| Formula | Space group | Case | Method | Remark | Work function Φ [eV] | experimental value |
|---|---|---|---|---|---|---|
| TaMn2S6 | - | sheet | AM05 | - | 5.52 | - |
| Pd7In | I4/mmm, no. 139 | (100) facet, 9.8 Å thick film | vdW-DF-cx | - | 4.94 | - |
| Ta2Pd | P4/nmm, no. 129 | (001) facet, 9.3 Å thick film | HSE06 hybrid DFT | - | 4.42 | - |
| IrZnGa | P-62m, no. 189 | (10-10) facet, 20.5 Å thick film | EV93 | - | 4.04 | - |
| La2SnO | P4/nmm, no. 129 | (001) facet, 9.2 Å thick film | SOGGA | - | 3.20 | - |
| PtAu4Ag | Cmc2_1, no. 36 | (110) facet, 8.4 Å thick film | DFT (PBEsol) | - | 5.13 | - |
| CsCl-type uranium arsenide | - | (110) facet, 12.2 Å thick film | r2SCAN meta-GGA | - | 3.70 | - |
| HfCoAl2 | Cmcm, no. 63 | (001) facet, 9.9 Å thick film | HSE06 hybrid DFT | - | 3.86 | - |
| SrLa4Pt4 | - | (100) film, about 10 Å thick (on the ordered crystal's own axes), with Sc for the outermost La | DFT (PBEsol) | - | 3.33 | - |
| Pt7Sn3 | C2/m | (100) surface, 7.6 Å film | r2SCAN+SOC | - | 4.61 | - |
| Mg2AuSn | P4/mmm | (110) surface, 9.2 Å film | DFT (PBEsol) | - | 3.79 | - |
| Pd2Au3CuSn6 | P-3m1, no. 164 | (10-10) facet, 7.2 Å thick film | r2SCAN+SOC | - | 4.30 | - |
| Ru3Rh | Imm2, no. 44 | (100) facet, 8.1 Å thick film | DFT (PBEsol) | - | 4.56 | - |
| Ru2CoAl3 | P4/mmm, no. 123 | (101) facet, 5.6 Å thick film | HISS | doubtful: the cells may be in different spin or electronic states, so their differences needn't come from the stated change | 4.16 | - |
| KSrBi | P6_3/mmc, no. 194 | (10-10) facet, 20.4 Å thick film | GAM | - | 3.56 | - |
| VAl12 | Im-3, no. 204 | (001) facet, 3.8 Å thick film | HSE06 hybrid DFT | - | 4.04 | - |
| CoMoAs2 | P6_3/mmc, no. 194 | (10-10) facet, 11.8 Å thick film | r2SCAN meta-GGA | - | 4.84 | - |
| CrB-type YGe | - | (110) facet, 3.9 Å thick film | r2SCAN meta-GGA | - | 2.61 | - |
| MnNiSn | F-43m, no. 216 | (110) facet, 8.2 Å thick film | DFT-LDA | - | 4.35 | - |
| In2Ge | Fm-3m, no. 225 | (110) facet, 9.5 Å thick film | WC | - | 4.01 | - |
| ScPdGa | - | (001)-oriented slab, thickness of about 8 Å, with substitution of the outermost Ga by Si | DFT (PBEsol) | - | 4.47 | - |
| Cu3Au-type VIr3 | - | (311) facet, 5.7 Å thick film | DFT (PBEsol) | - | 4.84 | - |
| Ti4PdS8 | I-4m2, no. 119 | (110) facet, 9.9 Å thick film | DFT (PBEsol) | - | 5.43 | - |
| Au3Ag3Ga | P6_3/m, no. 176 | (0001) facet, 11.8 Å thick film | HSE06 hybrid DFT | - | 4.79 | - |
| Co | Fm-3m | (111) surface, 10.0 Å film | DFT-LDA | - | 5.47 | Co (fcc, Fm-3m): work function 5 eV |
| AlB2P2As | - | (100) film, about 9 Å thick (on the ordered crystal's own axes), with Sb for the outermost As | mTASK | - | 4.44 | - |
| WRh5 | P-62m, no. 189 | (10-10) facet, 8.1 Å thick film | r2SCAN meta-GGA | - | 4.45 | - |
| Ti2CrAg | P4/mmm, no. 123 | (110) facet, 8.5 Å thick film | r2SCAN+rVV10 | - | 4.31 | - |
| La4InGa3 | R-3m, no. 166 | (11-20) facet, 13.3 Å thick film | DFT (PBEsol) | doubtful: the cell's symmetry or starting geometry may have kept it from a lower structure | 3.12 | - |
| ScRuIn | P-62m, no. 189 | (10-10) facet, 4.4 Å thick film | MS1 | - | 3.91 | - |
| Mg3RhAl3Si2 | P-62m, no. 189 | (10-10) facet, 17.4 Å thick film | DFT-LDA | - | 4.11 | - |
| FeCo4Ni | P3m1, no. 156 | (11-20) facet, 4.9 Å thick film | HSE12 | doubtful: the run may have ended in a false, metastable or unconverged electronic or spin state | 4.20 | - |